Calculated properties

## Hf(NMe2)4 adsorbed on fluorinated bixbyite In2O3(111), with 10.1 F per nm², non-dissociative adsorption, θ = 0.56 nm⁻²
r2SCAN+rVV10 results
remark: the gap nearly closes, so it's sensitive to the cell and method; one of several forms of this termination; a bond of the surface opens
minimum N-In distance between adsorbate N and surface In: 2.24 Å
minimum Hf-F distance between adsorbate Hf and surface F: 2.14 Å
largest Hf-N bond length change, adsorbed minus free molecule: 0.210 Å
largest C-N bond length change, adsorbed minus free molecule: 0.037 Å
largest C-H bond length change, adsorbed minus free molecule: -0.015 Å